Computed values

the gas-phase reaction TiH → Ti + H was studied in PBE0-D3(BJ), where its Ti-H bond length to the leaving ligand in the reactant equals 1.757 Å, its total Wiberg-Mayer bond order to the leaving ligand equals 0.84, its relaxed force constant of the bond that breaks equals 143 N/m, its Bader charge of the leaving ligand in the reactant equals -0.58 e and its vertical bond dissociation energy, electronic energy only equals 257 kJ/mol.